r2SCAN meta-GGA run on (11-23)-oriented hexagonal WReSi2 surface in P-6m2 finished: workfunction = 4.54 eV
r2SCAN meta-GGA run on (110)-oriented cubic LuPb3 surface in Pm-3m finished: workfunction = 3.65 eV